Calculated properties

r²SCAN+U predicts that triclinic Ni5(PO4)4 (P-1, No. 2) has a density of 3.91 g/cm3 and a formation energy with respect to competing phases of 76 meV/atom.
r²SCAN+U gives tetragonal Rb3Mn2F7 (I4/mmm, No. 139) a density of 4.13 g/cm3 and a formation energy with respect to competing phases of 0 meV/atom.
r2SCAN meta-GGA predicts that orthorhombic TaNb3Ni2 (Fmm2, No. 42) has a density of 10.27 g/cm3, a formation energy with respect to competing phases of 1 meV/atom, an energy of cohesion of 6.28 eV/atom and a density of states at the Fermi level of 1.11 per eV per atom.
r²SCAN+rVV10 predicts that rhombohedral Ca5Y3Se8 (R-3m, No. 166) has a density of 4.62 g/cm3, a formation energy with respect to competing phases of 15 meV/atom, an energy of cohesion of 5.07 eV/atom and a density of states at the Fermi level of 0.33 per eV per atom.
r2SCAN meta-GGA predicts that tetragonal CuAl2AsSe2 (I-4m2, No. 119) has a density of 4.40 g/cm3, a formation energy with respect to competing phases of 13 meV/atom and an energy of cohesion of 3.87 eV/atom.
r2SCAN meta-GGA predicts that HfFe4Al8 (I4/mmm) has a density of 5.67 g/cm3, a formation energy with respect to competing phases of -38 meV/atom, an energy of cohesion of 4.50 eV/atom and a density of states at the Fermi level of 0.40 per eV per atom.
r2SCAN meta-GGA predicts that cubic Ti3TaN (Pm-3m, No. 221) has a density of 7.79 g/cm3, a formation energy with respect to competing phases of 77 meV/atom, an energy of cohesion of 6.16 eV/atom and a density of states at the Fermi level of 0.52 per eV per atom.
r2SCAN meta-GGA predicts that orthorhombic Hf2Be3 (Cmcm, No. 63) has a density of 9.10 g/cm3, a formation energy with respect to competing phases of 23 meV/atom, an energy of cohesion of 5.01 eV/atom and a density of states at the Fermi level of 0.54 per eV per atom.
r2SCAN meta-GGA gives alpha-ZnCl2 a density of 2.92 g/cm3, a formation energy with respect to competing phases of -747 meV/atom and an energy of cohesion of 2.74 eV/atom. As measured, ZnCl2 (I-42d) has a density of 2.93 g/cm³ (α). As measured, ZnCl2 (phase not stated) has a cohesive energy of 184.8 kcal/mol (298 K).
r²SCAN+rVV10 predicts that triclinic CuSb2F12 (P-1, No. 2) has a density of 4.65 g/cm3, a formation energy with respect to competing phases of -24 meV/atom and an energy of cohesion of 3.68 eV/atom.
r²SCAN+rVV10 gives Gd2IrHg (Fm-3m) a density of 13.00 g/cm3, a formation energy with respect to competing phases of 61 meV/atom, an energy of cohesion of 4.82 eV/atom and a density of states at the Fermi level of 0.58 per eV per atom.
r2SCAN meta-GGA gives KSi3As3 (Pbam) a density of 3.23 g/cm3, a formation energy with respect to competing phases of -53 meV/atom and an energy of cohesion of 3.69 eV/atom.
MS2 predicts that TaRuBe4 (F-43m) has a density of 8.70 g/cm3 and a density of states at the Fermi level of 0.27 per eV per atom.
r2SCAN meta-GGA predicts that tetragonal GdFe2B2 (I4/mmm, No. 139) has a density of 7.85 g/cm3, a formation energy with respect to competing phases of 48 meV/atom, an energy of cohesion of 5.45 eV/atom and a density of states at the Fermi level of 0.33 per eV per atom.
r2SCAN meta-GGA gives orthorhombic SrTeO4 (Pbcn, No. 60) a density of 5.02 g/cm3, a formation energy with respect to competing phases of -112 meV/atom and an energy of cohesion of 4.53 eV/atom.
r2SCAN meta-GGA predicts that cubic In3O4 (Fd-3m, No. 227) has a density of 6.82 g/cm3, a formation energy with respect to competing phases of 117 meV/atom, an energy of cohesion of 4.30 eV/atom and a density of states at the Fermi level of 0.19 per eV per atom.